Formula & Symmetry & Case & Method & Remark & Substitution energy E$_{sub}$ [eV] \\
\hline
Nb1 S2 Te2 W1 & - & substitutional Se impurity at the S site (next to 2 Nb and 1 W) in a sheet, on 1 of 12 sublattice sites & DFT (PBEsol) & doubtful: the cells may differ in a second way, such as a distortion that only some of them made, so their differences needn't come from the stated change & 0.51 \\
Zr5MnSb3 & P63/mcm & Ti substituting for Zr (8-fold site), 1 in 20 & hybrid DFT (HSE06) & doubtful & 0.52 \\
N1 Y5 & R-3m & substitutional O impurity at the N site, on 1 of 4 sublattice sites & DFT (PBEsol) & - & -2.31 \\
Cl1 H2 O2 Yb1 & P2$_1$/m & substitutional Se impurity at the Cl site, on 1 of 4 sublattice sites & OFR2 & doubtful: it includes the strain energy of another functional's geometry & 5.84 \\